Calculated properties

the dissociation of adsorbed H2 into 2 adsorbed H on Ni/Si-terminated NiSi(111) precovered with Cl at 6.9 atoms/nm² (simulation cell of 1.16 nm² in the surface plane) was studied in r²SCAN+rVV10//rev-vdW-DF2 (remark: the same calculation in rev-vdW-DF2 missed its lab check on clean surfaces' barriers; the layer rearranges into a higher form than its reference, and a lower one may exist; DFT didn't follow the whole path), where its activation barrier for the back reaction starting from separately adsorbed products equals 0.56 eV.